{"compound": "K1 P4 Pa2 Sc1", "space_group": "R-3m", "method": "r2SCAN meta-GGA", "magnetic moment [μB per atom]": 0.00}